DFT results

ωB97X-D3(BJ) predicts that NbF5 + (CH3)2NNH2 → Nb(CH3N(CH3)NH)F4 + HF (protonolysis, gas phase) has a Nb-N distance (new bond in the first product) of 1.95 Å, a Nb-N Mayer bond order (new bond in the first product) of 1.37, a Hirshfeld charge on the Nb in the first product of 0.99 e, a H-F distance (new bond in the second product) of 0.93 Å and a H-F Mayer bond order (new bond in the second product) of 0.97. r2SCAN with semicore states predicts that a Ga atom (bonded to 5 O at 1.83 to 2.05 Å) in amorphous indium gallium zinc oxide with an atomic ratio of In:Ga:Zn = 1:3:6 (no defects, quench #4) (remark: such values missed their lab check; a learned potential made the glass; the sign means little, as η is near 1) has a quadrupole coupling C_Q of ⁷¹Ga of 17.6 MHz. r2SCAN+rVV10//rev-vdW-DF2 gives the surface reaction CH3NHC_ads → CH3NC_ads + H_ads on single-crystal Mo(110) (remark: not checked against measurements) a reaction energy (each species adsorbed separately) of -0.79 eV. ωB97M-V/SMD//B3LYP-D4 with 12 explicit outer waters gives the aqueous equilibrium [Al(H2O)6]³⁺ + NCS⁻ ⇌ [Al(NCS)(H2O)5]²⁺ + H2O (ligand, in any protonation state: thiocyanate) (remark: this method missed its lab check; the method's mean absolute error on like measurements is 1.8 log units) a log10 of the binding constant at 25 °C of 0.4 and a standard Gibbs energy of reaction at 25 °C of -2.2 kJ/mol. HSE06 hybrid DFT predicts that Hf0.5Zr0.5O2 in the polar orthorhombic Pca2_1 structure with La replacing 3.12% and Gd replacing 3.12% of the cations, charge-balanced by vacancies on 1.56% of the O sites (0 GPa, Hf15Zr15LaGdO63 quasirandom supercell, single configuration) (remark: not checked against measurements) has a mean optical permittivity of 4.51. HSE06 hybrid DFT predicts that monoclinic (P21/c) ZrO2 with Er on 12.5% of the cation sites and compensating vacancies on 3.12% of the O sites (stress-free, one quasi-random Zr28Er4O62 cell) (remark: not checked against measurements) has a mean optical permittivity of 4.37. CCSD(T)//PBE0-D3(BJ) predicts that the gas-phase reaction AsH2(NHMe) → AsH2 + NHMe (remark: not checked against measurements) has a bond dissociation enthalpy at 298 K of 247.9 kJ/mol. LDA on r2SCAN+rVV10 geometries predicts that the Y_Hf defect at the head-to-tail 90° (011) domain wall in Pca21 HfO2 (b/c-exchange twin generated by (a,c,b), defect carrying charge -1 at (0, 0, 0) in the high-symmetry nonpolar cell, 1 per 74 Å² of twin wall, each O ion keeps its cation tetrahedron as the wall shifts) (remark: not checked against measurements) has a barrier for the same area of wall without the defect of 0.088 eV. vdW-DF2 gives ZrCp(NMe2)3 adsorbed on TiN(111), with a full layer of O in the places of the next N, and H on one O in three (coverage 0.62 per nm², reacted: ZrC11H24N3 (with H from the surface, unbound)) (remark: not checked against measurements; an idealized termination; other products may be lower) a reactive adsorption energy from the gas (negative if exothermic) of -1.62 eV. r2SCAN meta-GGA gives an In atom (bonded to 5 O and 1 H; to 5 O without the defect; 1.88 Å from the defect) at interstitial H (charge -1; as H on metal; nearest metals In at 1.9 Å, In at 1.9 Å, Ga at 2.7 Å, Ga at 2.8 Å and Ga at 3.3 Å) in amorphous InGaO_x (In/Ga = 1/2) (remark: not checked against measurements; a learned potential made the glass; usually not the lowest form at this charge; without the cell's charged background, about 0.2 eV higher per unit of positive charge; with the core hole its sign may differ) an initial-state In 1s binding-energy shift (relative to its element's mean in the defect-free film) of -0.04 eV and an initial-state In 1s binding-energy shift (relative to the same atom without the defect) of 0.02 eV. DFT (PBEsol) predicts that nitrogen-deficient layered hexagonal GaN (no buckling allowed) with Mg at a cation fraction of 12.5% compensated by vacancies at 4.17% of the nitrogen positions (0 GPa, Ga42Mg6N46 quasirandom supercell, single configuration) (remark: the same calculation in HSE06 missed its lab check) has a computed band gap (counting any defect levels) of 0.03 eV. r2SCAN with HSE06 band edges gives interstitial N in rutile GeO2 (P42/mnm) (remark: a lower state may be missing) a highest stable charge of 1 e and a lowest stable charge of -1 e. ωB97M-V/SMD//B3LYP-D4 predicts that the first intermediate in the aqueous cleavage of the Si-N bond of Si(OH)3-N(SiH3)2 (a cluster model of silicon nitride) by water (helped by ethylenediamine) (3 further explicit waters, etchant at 1 mol/L, associative path; at this point: adduct) has a Si-N Wiberg bond order (bond to the leaving group) of 0.67, an intrinsic atomic orbital charge on the central Si of 1.81 e and an intrinsic atomic orbital charge on the leaving N of -1.32 e. TASK on r2SCAN geometries gives β-Ga2O3 (C2/m) with 2.78% Br occupancy of the O sublattice (N_Br = 1.6×10²¹ cm⁻³) (periodic array of neutral dopants, site beside 3 Ga (1 of them tetrahedral), at the undoped r2SCAN lattice, no spin-orbit coupling) (remark: not checked against measurements; forms that distort the whole host were lower) a number of free electrons per dopant of 1. DD-RSH-CAM predicts that a substitutional Mn impurity at the Ga site in wurtzite gallium(III) nitride (P63mc, no. 186) (remark: a charge may not be stable; this method missed its lab check) has a highest stable charge of 2 e. HSE06 hybrid DFT gives a substitutional Sn impurity at the Zr site in monoclinic zirconium oxide (each chemical potential set to the energy per atom of the pure element) (remark: a hybrid suits this metal reservoir poorly; not checked against measurements) a formation energy with Fermi level in mid gap of 6.34 eV, a most stable charge with Fermi level in mid gap of 0.00 e, a formation energy with Fermi level at valence band top (charge 0) of 6.34 eV and a formation energy with Fermi level at valence band top (charge -2) of 15.12 eV. scalar-relativistic r2SCAN predicts that the rhodium–iridium neutral-atom pair in isolation (putative electronic ground state) has a highest occupied orbital energy (0.9 Å apart) of -4.57 eV, a highest occupied orbital energy (1 Å apart) of -4.42 eV, a highest occupied orbital energy (1.1 Å apart) of -4.36 eV, a highest occupied orbital energy (1.2 Å apart) of -4.08 eV, a highest occupied orbital energy (1.3 Å apart) of -4.02 eV and a highest occupied orbital energy (1.4 Å apart) of -4.05 eV. HSE06 on r2SCAN geometries gives a Ga atom (bonded to 4 O; 3.36 Å from the defect) at interstitial H (charge -1; as H on metal; nearest metals Zn at 1.7 Å, In at 1.9 Å, Zn at 2.6 Å, Zn at 3.4 Å and Ga at 3.4 Å) in glassy InGaZnO4 (remark: such values missed their lab check; a learned potential made the glass; usually not the lowest form at this charge) a quadrupole coupling C_Q of ⁷¹Ga of 23.6 MHz. HSE06 on r2SCAN+rVV10 geometries gives monoclinic P21/c ZrO2 doped with 12.5% Ce on the cation sites (0 GPa, Zr28Ce4O64 quasirandom supercell, single configuration) (remark: not checked against measurements) a highest filled level relative to the polar Pca21 phase's (aligned at the anions) of -0.03 eV and a lowest empty level relative to the polar Pca21 phase's (aligned at the anions) of 0.05 eV. PBE0-D3(BJ)//ωB97X-D3(BJ) gives the gas-phase dissociative electron attachment e⁻ + SeMeCl → SeMe + Cl⁻ (remark: not checked against measurements) a thermochemical threshold energy at 0 K of -0.86 eV. HSE06 (partly with r2SCAN force constants) + T-matrix and Boltzmann transport gives a substitutional Ga impurity at the Al site in zinc blende aluminium phosphide (F-43m, no. 216) (neutral, defect concentration 1 × 10²⁰ cm⁻³) (remark: the same calculation in r2SCAN missed its lab check) a lattice thermal conductivity at 200 K of 91.1 W/(m K), a lattice thermal conductivity at 400 K of 48.0 W/(m K) and a lattice thermal conductivity at 600 K of 32.9 W/(m K). ωB97M-V//ωB97X-D3(BJ) gives the gas-phase dissociative ionization e⁻ + InMe2(hfac) → InMe2⁺ + hfac + 2 e⁻ (hfac: hexafluoroacetylacetonato) (remark: not checked against measurements) a thermochemical threshold energy at 0 K of 10.26 eV. r2SCAN-D4//ωB97X-D3(BJ) gives gaseous GeH3I (name: iodogermane) (remark: not checked against measurements; probably a little low, as the bonds to iodine come out too short) an anion vertical detachment energy of 2.14 eV. transition-state theory on PBE0-D3(BJ) gives the gas-phase reaction RuCp(allyl)(CO) + NH3 → Ru(allyl)(NH2)(CO) + CpH (remark: not checked against measurements; the saddle lies below the separated products; the barrier from the reactants' complex may be much higher) a log10 of the rate per molecule in s⁻¹ under 100 Pa of the co-reactant (200 °C) of -16.4, a log10 of the rate per molecule in s⁻¹ under 100 Pa of the co-reactant (300 °C) of -13.1 and a log10 of the rate per molecule in s⁻¹ under 100 Pa of the co-reactant (400 °C) of -10.8.